Calculations on HgMn(SeCN)4 (I-4) with r²SCAN yield a volumetric mass density of 3.54 g/cm^3, a ΔE vs. competing phases of 329 meV per atom and an E_coh of 4.39 eV atom⁻¹.
Calculations on HgPtY (P6̄2m) with r²SCAN yield a shear modulus of 27 GPa and an elastic modulus of 75 GPa.
Calculations on GaZrIr₂ (I4/mmm) with GGA-PBE yield a ΔEf of -0.75 eV atom⁻¹.
With r²SCAN+rVV10, we obtain for Fe(OH)₃ (ferric hydroxide) (R3c) a largest local moment of 3.88 μ_B, a magnetization of 0.00 T and an energy gain of the FM state over the most stable alternative spin configuration of -230 meV per magnetic atom.
As measured, Zn(OH)2 (ε, P212121) has a density of 3.05 g/cm³. Calculations on Zn(OH)2 (Cm) with r²SCAN+rVV10 yield a volumetric mass density of 3.73 g/cm^3, a ΔE vs. competing phases of 69 meV per atom and an E_coh of 3.65 eV atom⁻¹.
Calculations on beta-silver telluride with HSE yield a calculated Eg^dir of 0.75 eV.
Calculations on FeMn₂LiO₄ (I4̄) with r²SCAN yield a ΔEf of -1.93 eV atom⁻¹.
Calculations on CaRe₂O₈ (calcium perrhenate) (I4̄) with r²SCAN yield a ΔEf of -2.14 eV atom⁻¹.
With HSE, we obtain for NbXeBr5 (P-1) a calculated Eg^dir of 2.53 eV.
With r²SCAN+U, we obtain for Mn₃Cs₄F₁₂ (P2/m) a calculated Eg^dir of 1.52 eV.
With HSE, we obtain for HfCaF₆ (Cmcm) a V/N of 21.5 A^3/atom.
Calculations on InYLi₂O₄ (I4̄m2) with r²SCAN yield a volumetric mass density of 5.00 g/cm^3 and a ΔE vs. competing phases of 21 meV per atom.
With r²SCAN, we obtain for Li2YBiI6 (P21/m) a magnetic moment per atom of 0.00 μB per atom.
Calculations on NaCeMo₂O₈ (sodium cerium molybdate) (I4̄) with r²SCAN yield a V/N of 13.6 A^3/atom.
With r²SCANh, we obtain for ZnBaGe₂S₆ (P1) a magnetic moment per atom of 0.00 μB per atom.
Calculations on Ti6Ga2Ge (P-62m) with r²SCAN yield a volumetric mass density of 5.61 g/cm^3, an E_coh of 4.69 eV atom⁻¹ and an electronic DOS g(EF) of 0.798 per eV per atom.